Calculated properties

- Cd3Hg3Se5Te (P3m1), -0.5% biaxial strain in the (10-10) plane: PET-OMat-S (machine-learned potential) strain energy 0.272 meV/atom, average of the two in-plane principal stresses (tension taken as positive) -0.296 GPa
- La2Rh4NiPdB2 (I4/mmm), under uniaxial strain of -3% in the [001] direction: MACE-MPA-0 (machine-learned potential) strain energy 7.947 meV/atom, uniaxial stress (+ tensile, − compressive) -5.550 GPa
- InGaZnO4 (R3m), under uniaxial strain of -1.5% in the [11-20] direction: optPBE-vdW strain energy 1.309 meV/atom, uniaxial stress (+ tensile, − compressive) -2.324 GPa
- La3CuGe3 (Imm2), biaxial ε∥ = -1%, (001) plane: MACE-MPA-0 (machine-learned potential) strain energy 1.857 meV/atom, average of the two in-plane principal stresses (tension taken as positive) -1.209 GPa
- HgTe (F-43m), -4.5% biaxial strain in the (001) plane, other dimensions held: BEEF-vdW strain energy 34.64 meV/atom, average of the two in-plane principal stresses (tension taken as positive) -3.593 GPa
- CaAgSeCl (R-3m), -1.5% biaxial strain in the (0001) plane: MACE-MPA-0+D3(BJ) (machine-learned potential) strain energy 2.354 meV/atom, average of the two in-plane principal stresses (tension taken as positive) -1.063 GPa
- B11 TiAu (P4/nmm), [110]–[001] shear strain: +1.12%: PET-OMat-S (machine-learned potential) strain energy 0.588 meV/atom, shear stress 0.979 GPa
- SnBi2Se2Te2 (R3m), biaxial ε∥ = -1.6%, (0001) plane: r2SCAN+rVV10 strain energy 3.706 meV/atom, average of the two in-plane principal stresses (tension taken as positive) -1.194 GPa
- cubic TiS2 (Fd-3m), biaxial ε∥ = -1.5%, (110) plane: HSE06 strain energy 4.322 meV/atom, average of the two in-plane principal stresses (tension taken as positive) -1.972 GPa
- MnFeZn4 (P4/mmm), uniaxial strain ∥ [100]: +1.6%, transverse dimensions constant: PET-OMat-S (machine-learned potential) strain energy 1.691 meV/atom, uniaxial stress (+ tensile, − compressive) 2.336 GPa
- CdZn4S3Te2 (R3m), biaxial ε∥ = +1.5%, (11-20) plane: r2SCAN strain energy 3.694 meV/atom, average of the two in-plane principal stresses (tension taken as positive) 1.617 GPa
- B19 VPt, under uniaxial strain of +1.6% in the [010] direction: MACE-MPA-0 (machine-learned potential) strain energy 3.818 meV/atom, uniaxial stress (+ tensile, − compressive) 5.170 GPa
- AlB2P3 (P3m1), under uniaxial strain of -0.75% in the [0001] direction: PET-OMat-S (machine-learned potential) strain energy 0.695 meV/atom, uniaxial stress (+ tensile, − compressive) -2.023 GPa
- InB3N4 (P-43m), biaxial ε∥ = +2%, (111) plane: SevenNet-0 (machine-learned potential) strain energy 9.258 meV/atom, average of the two in-plane principal stresses (tension taken as positive) 8.929 GPa
- Zn3In2O6 (R3m), biaxial ε∥ = +1.5%, (0001) plane: r2SCAN strain energy 5.129 meV/atom, average of the two in-plane principal stresses (tension taken as positive) 4.179 GPa
- CsSiS3 (P-1), under uniaxial strain of +0.75% in the [100] direction: PET-OMat-S (machine-learned potential) strain energy 0.364 meV/atom, uniaxial stress (+ tensile, − compressive) 0.522 GPa
- BaZrAsPO8 (Cm), biaxial ε∥ = -0.8%, (001) plane: PBEsol strain energy 0.708 meV/atom, average of the two in-plane principal stresses (tension taken as positive) -0.917 GPa
- SrCdBiF (P4/nmm), under uniaxial strain of -1% in the [110] direction: PET-OMat-S (machine-learned potential) strain energy 0.257 meV/atom, uniaxial stress (+ tensile, − compressive) -0.325 GPa
- rock-salt CaO (Fm-3m), +3.6% shear strain between [110] and [001]: r2SCAN strain energy 4.424 meV/atom, shear stress 2.858 GPa
- Rb2CdF2I2 (I4/mmm), -1.5% (001) biaxial strain, out-of-plane dimension fixed: PBEsol+D3(BJ) strain energy 3.637 meV/atom, average of the two in-plane principal stresses (tension taken as positive) -1.343 GPa
- isokite (CaMgPO4F), [100]–[010] shear strain: +1.12%: r2SCAN strain energy 0.175 meV/atom, shear stress 0.450 GPa
- Ge5SSe2Te2 (R3m), biaxial ε∥ = +2%, (0001) plane: r2SCAN strain energy 5.542 meV/atom, average of the two in-plane principal stresses (tension taken as positive) 1.802 GPa
- HfMoSi2C4 (P3m1), +2% biaxial strain in the (0001) plane: SOGGA11 strain energy 11.63 meV/atom, average of the two in-plane principal stresses (tension taken as positive) 7.426 GPa
- Mg5S3SeTe (Imm2), [100]–[010] shear strain: +2.25%: r2SCAN strain energy 0.491 meV/atom, shear stress 0.276 GPa